Simulation summary

r²SCAN+rVV10 predicts that a shorted capacitor of polar (Pca21) Hf0.5Zr0.5O2 (001) between Ni(110) electrodes (8 cation planes thick, ordered alloy, fcc Ni strained to fit the film, abrupt single-domain model, polarization counted from cubic fluorite, planes counted from the interface that the polarization points away from) (remark: not checked against measurements) has an average atoms-in-molecules (AIM) charge per cation in cation layer 1 of 2.57 e, an average atoms-in-molecules (AIM) charge per cation in cation layer 2 of 2.67 e, an average atoms-in-molecules (AIM) charge per cation in cation layer 3 of 2.67 e, an average atoms-in-molecules (AIM) charge per cation in cation layer 4 of 2.67 e, an average atoms-in-molecules (AIM) charge per cation in cation layer 5 of 2.67 e and an average atoms-in-molecules (AIM) charge per cation in cation layer 6 of 2.67 e.
r²SCAN+rVV10 gives the reaction Si-CH3 + HCl → Si-Cl + CH4 of one molecule with one Si-CH3 bond in a-SiC:H with 42 at.% H (modeled as Si40C44H60) (at one 1.87 Å bond picked for a low transition state, with the attacked Si bonded to 1 H and 3 C, and the leaving C to 3 H and 1 Si at angles of 107°, 112° and 114° to the bond) (remark: not checked against measurements; the glass is a bond-switching model) a ΔE(free molecule + empty glass → pre-reaction complex) of -0.06 eV.
r²SCAN+rVV10 predicts that the reaction O-H* + MoOF4 → O-MoOF3* + HF at a full inhibitor layer of acetic acid (bound by AcOH + OH* → C2H3O2* + H2O; 3.4 per nm²), less one molecule per cell, on a-SiO2 with an OH site density of 4.1 sites/nm² (surface cell area 1.45 nm²) (remark: one patch of a glass that a learned potential made; the slab has a lower form) has a H–F distance between the reacting atoms in the transition state of 1.18 Å, a Mo–O distance between the reacting atoms in the transition state of 2.05 Å, an O–H distance between the reacting atoms in the transition state of 1.19 Å and a Mo–F distance between the reacting atoms in the transition state of 2.17 Å.
r²SCAN gives an In atom (neighbours O at 2.07, 2.12, 2.21, 2.21, 2.25 and 2.37 Å; nearest metal Ga at 3.08 Å; 3.73 Å from the defect) at an O vacancy holding one H (charge 0; as H on metal; the missing O was bonded to 2 In, 1 Ga and 1 Zn; nearest metals Zn at 2.0 Å, In at 2.3 Å, In at 2.3 Å, Ga at 2.3 Å and Ga at 3.3 Å) in a-InGaZnO (In:Ga:Zn = 4:1:1) (remark: a learned potential made the glass; it may ionize in a larger cell; this form is never the stable one in HSE06) a s-orbital spin population in the atom's PAW sphere of 0.003 electrons, an α minus β p-electron population in the atom's PAW sphere of 0.000 electrons and a d-orbital spin population in the atom's PAW sphere of 0.000 electrons.
optB88-vdW//rev-vdW-DF2 predicts that H loss from cyclo[CH(CH2CH3)CH2CH2CH2CH2CH2]* to the surface, giving cyclo[C(CH2CH3)CH2CH2CH2CH2CH2]* + H*, on Mo(111) (remark: the same calculation in rev-vdW-DF2 missed its lab check) has a reaction barrier measured from the adsorbed reactant of 0.66 eV and an E_TS relative to the gas-phase reactant of -0.21 eV.
r²SCAN predicts that 3C-SiC (F-43m) with N on 0.926% of the Si sites (4.5×10²⁰ cm⁻³) (periodic array of neutral dopants, at the undoped r2SCAN lattice, site symmetry 3m, no spin-orbit coupling) (remark: not checked against measurements) has a ΔE_VBM (doped − undoped, lowest sublevel, minority spin) of -0.129 eV, a spectral weight of the lowest minority-spin level formed by the splitting of the top of the valence band of 20 %, a dopant-induced shift ΔE of the second-lowest sublevel of the minority-spin valence-band edge of -0.002 eV, a host VBM character of the second-lowest VBM-derived minority-spin level of 66 %, a shift on doping of the third-lowest level into which the valence band edge splits (minority spin) of 0.455 eV and a spectral weight of the third-lowest level into which the valence band edge splits (minority spin) of 12 %.
r²SCAN+rVV10 with HSE06 band edges + a hydrogenic model with r²SCAN's band mass predicts that Ge at the Te position (GeTe) in rhombohedral antimony tritelluride [R-3m, No. 166] (Wyckoff 6c, CN = 3 (Sb), d_avg = 3.00 Å, growth conditions minimizing the formation energy, with μ_Ge − μ_Ge(element) = 0 eV and μ_Te − μ_Te(element) = -0.22 eV) (remark: an unsure finite-size correction; not checked against measurements) has an E_form at the VBM (q = 0) of 1.12 eV and an E_form at the VBM (q = -1) of 1.12 eV.
scalar-relativistic r²SCAN predicts that a pair of neutral Ti and Te atoms in vacuum (most stable electronic state found within the spin-unrestricted approach) has a number of unpaired electrons (n_α − n_β) at r = 0.25 Å of 2, a number of unpaired electrons (n_α − n_β) at r = 0.3 Å of 2, a number of unpaired electrons (n_α − n_β) at r = 0.35 Å of 0.00, a number of unpaired electrons (n_α − n_β) at r = 0.45 Å of 2, a number of unpaired electrons (n_α − n_β) at r = 0.5 Å of 0.00 and a number of unpaired electrons (n_α − n_β) at r = 0.6 Å of 0.00.
HSE gives a missing silicon atom near the interface of pseudomorphic Si0.75Ge0.25 on Si(001) (distance into Si0.75Ge0.25 from interface 1: 7.6 Å, first coordination shell of 1 Ge and 3 Si) (remark: one site in one model) a net spin moment of the cell at charge -1 of 1 Bohr magnetons, a d_min(Si–Si) across the vacancy, q = -1 of 2.84 Å and a maximum Hirshfeld spin moment on a single atom (Si), charge state -1 of 0.28 Bohr magnetons.
r²SCAN predicts that polar orthorhombic (Pca21) ZrO2 with Gd on 6.25% of the cation sites and compensating vacancies on 1.56% of the O sites ((111) film at 0% biaxial strain, one quasi-random Zr30Gd2O63 cell, uniform polarization reversal with oxygen crossing the cation planes, through Pbcm) (remark: not checked against measurements) has an energy barrier for polarization reversal of 158.3 meV per formula unit, an end-point energy difference of the switching path (final minus initial) at fixed dopant arrangement of 16.1 meV per formula unit and a P_s along c (ΔP/2) of 68.5 μC/cm2.
r²SCAN+rVV10 predicts that the reaction N-H* + MoO2(acac)2 → N-MoO2(acac)* + Hacac (MoO2(acac)2 = bis(acetylacetonato)dioxomolybdenum) on amorphous Si3N4 with surface densities of 4.3 NH2 and 4.3 NH per nm² (surface cell area 2.33 nm²) (remark: not checked against measurements; its edge-sharing tetrahedra may be unusually reactive; one patch of a glass that a learned potential made; the slab has a lower form) has an adsorbed-product state energy with respect to the isolated reactants of -0.83 eV, an overall energy change of reaction from isolated reactants to isolated products of -0.03 eV and an energy of desorption of the volatile product of 0.81 eV.
r²SCAN-D4//ωB97X-D3(BJ) gives the gas-phase dipolar dissociation e⁻ + W(C6H6)(CO)2 → W(CO)2⁻ + C6H6⁺ + e⁻ (remark: not checked against measurements) a thermochemical reaction threshold ΔE(0 K) of 10.77 eV.